Calculated properties

model 2 of an O vacancy with added 2 H near the a-SiO2/a-InGaZnO4 interface, z = 3.2 Å into amorphous InGaZnO4, with z = 0 at interface 1 | HISS (remark: one site in one model; the defect moves or rebonds away from this site; a lower state of another sort isn't counted; an unsure charge correction; a lower structure may be missing; the passivant doesn't stay bonded at the defect; not checked against measurements) | ΔE_pass relative to H2 molecules, EF at mid-gap of a-InGaZnO4 (negative = exothermic): -3.45 eV
Pt substituting for Si, plus added H, near the SiO2/Si(001) interface in structural model 3, in the silicon, 3.4 Å away from interface 1 | HSE06 (remark: one site in one model; not checked against measurements) | passivation energy relative to H2 molecules (negative if exothermic) with the Fermi level at Si midgap: -0.03 eV
Si-site Ti complexed with H in the vicinity of the Si(001)–Si4O5N2 interface, in the silicon, 3.1 Å away from interface 1 | r²SCAN (remark: one site in one model; not checked against measurements) | passivation energy relative to H2 molecules (negative if exothermic) with the Fermi level at Si midgap: 0.25 eV
Si-site In complexed with H in the vicinity of the Si(001)–HfO2 interface, distance from interface 1 3.0 Å, within Si, upper (001) face adjoining HfO2 | r²SCAN (remark: one site in one model; its depth differs with its charge; not checked against measurements) | passivation energy relative to H2 molecules (negative if exothermic) with the Fermi level at Si midgap: -0.60 eV
oxygen vacancy with incorporated hydrogen near the interface between amorphous HfO2 and the amorphous InGaZnO4 beneath it, z = 0.8 Å into amorphous InGaZnO4, with z = 0 at interface 1 | HISS (remark: one site in one model; a nearby site is lower; a lower state of another sort isn't counted; includes a wider rearrangement of the stack; a lower structure may be missing; the passivant doesn't stay bonded at the defect; not checked against measurements) | ΔE_pass relative to H2 molecules, EF at mid-gap of a-InGaZnO4 (negative = exothermic): -2.48 eV
O dangling bond (back-bonded to two Al atoms) with added H near the amorphous Al2O3/monolayer MoS2 interface, z = 1.3 Å into amorphous Al2O3, with z = 0 at interface 1 | HSE06+D3(BJ) (remark: one site in one model; the defect moves or rebonds away from this site; a lower structure may be missing; not checked against measurements) | ΔE_pass vs. H2 molecules, Fermi level at the monolayer MoS2 midgap (exothermic < 0): -2.15 eV
a regular Ge-Ge bond with added H near the interface of GeO2 on Ge(001) (model 2), 0.0 Å into the Ge from interface 1 | HSE06 (remark: one site in one model; the passivant doesn't stay bonded at the defect; not checked against measurements) | passivation energy relative to H2 molecules (negative if exothermic) with the Fermi level at Ge midgap: -0.03 eV
substitutional P on the Si sublattice with added H, near the interface of HfO2/SiO2 on Si0.75Ge0.25(001) with the in-plane lattice constant of Si, d = 7.3 Å into Si0.75Ge0.25, measured from interface 1 (SiO2 on the upper (001) face of Si0.75Ge0.25) | r²SCAN (remark: one site in one model; the passivant doesn't stay bonded at the defect; its depth differs with its charge; not checked against measurements) | energy change upon passivation, with atoms supplied by or released as H2 molecules and the Fermi energy at the center of the Si0.75Ge0.25 bandgap (negative when exothermic): 1.08 eV
regular Si-Si bond with added 2 H near the interface of SiO2 on relaxed Si0.25Ge0.75(001), located in Si0.25Ge0.75, interface 2 at a distance of 0.7 Å | r²SCAN (remark: one site in one model; not checked against measurements) | energy change upon passivation, with atoms supplied by or released as H2 molecules and the Fermi energy at the center of the Si0.25Ge0.75 bandgap (negative when exothermic): -0.12 eV
•N≡Si2Ga dangling bond with an added H, near the interface of Si3N4 on polar-face GaN, interface 1, GaN (0001) (Ga face)/amorphous Si3N4, d = 1.1 Å into the Si3N4 | r²SCAN (remark: one site in one model; a lower structure may be missing; not checked against measurements) | energy change upon passivation, with atoms supplied by or released as H2 molecules and the Fermi energy at the center of the GaN bandgap (negative when exothermic): -1.66 eV
(V_O + H) complex near the interface of a HfO2/SiO2 stack on a Si(001) substrate (model 2), depth 2.6 Å into a-SiO2 above interface 1, the upper Si(001) face | HSE06 (remark: one site in one model; not checked against measurements) | passivation energy relative to H2 molecules (negative if exothermic) with the Fermi level at Si midgap: -0.31 eV
near-interface Ga dangling bond (three N neighbours) with an extra H, HfO2 on GaN(0001), d = 0.7 Å into GaN, interface 1: Ga-polar GaN(0001)/HfO2 | r²SCAN (remark: one site in one model; a lower structure may be missing; not checked against measurements) | energy change upon passivation, with atoms supplied by or released as H2 molecules and the Fermi energy at the center of the GaN bandgap (negative when exothermic): -0.20 eV
near-interface H-decorated B_C defect in the polar-face SiO2/4H-SiC stack, at a depth of 3.8 Å in 4H-SiC, measured from interface 1 between its Si face (0001) and SiO2 | HISS (remark: one site in one model; not checked against measurements) | energy of the passivation reaction with atoms taken from or returned to H2 molecules, for a Fermi level in the middle of the 4H-SiC band gap (negative when exothermic): 0.42 eV
H-decorated V_O near the interface between SiO2 and the polar GaN surfaces, interface 2, GaN (000-1) (N face)/amorphous SiO2, d = 1.4 Å into the SiO2 | r²SCAN (remark: one site in one model; includes a wider rearrangement of the stack; the passivant doesn't stay bonded at the defect; a nearby site is lower; a lower state of another sort isn't counted; not checked against measurements) | energy change upon passivation, with atoms supplied by or released as H2 molecules and the Fermi energy at the center of the GaN bandgap (negative when exothermic): 0.36 eV
oxygen vacancy with incorporated hydrogen near the interface between amorphous HfO2 and the amorphous Al2O3 beneath it, z = 0.1 Å into amorphous Al2O3, with z = 0 at interface 1 | r²SCAN (remark: one site in one model; the defect moves or rebonds away from this site; a lower structure may be missing; the passivant doesn't stay bonded at the defect; its depth differs with its charge; not checked against measurements) | ΔE_pass relative to H2 molecules, EF at mid-gap of a-HfO2 (negative = exothermic): 0.08 eV
oxygen vacancy with an added hydrogen atom near the interface of monoclinic HfO2(001) deposited on amorphous SiO2, interface 1, 5.9 Å deep in the monoclinic HfO2 | HISS (remark: one site in one model; not checked against measurements) | passivation reaction energy (negative if exothermic) exchanging atoms with H2 molecules (Fermi level at mid-gap of monoclinic HfO2): -0.72 eV
•N≡Ga2Al dangling bond with an added H, near the interface of Si3N4 on polar-face Al0.25Ga0.75N, d = 1.0 Å into Al0.25Ga0.75N, interface 2: N-polar Al0.25Ga0.75N(000-1)/Si3N4 | HSE06 (remark: one site in one model; the defect moves or rebonds away from this site; a lower structure may be missing; not checked against measurements) | energy change upon passivation, with atoms supplied by or released as H2 molecules and the Fermi energy at the center of the Al0.25Ga0.75N bandgap (negative when exothermic): -1.18 eV
a Si dangling bond (backed by two Si and one O) with added H near the interface of SiO2 on Si0.75Ge0.25(001) strained to Si, 0.8 Å into the Si0.75Ge0.25 from interface 2 | HISS (remark: one site in one model; a lower structure may be missing; the same calculation in HSE06 missed its lab check) | energy change upon passivation, with atoms supplied by or released as H2 molecules and the Fermi energy at the center of the Si0.75Ge0.25 bandgap (negative when exothermic): -1.13 eV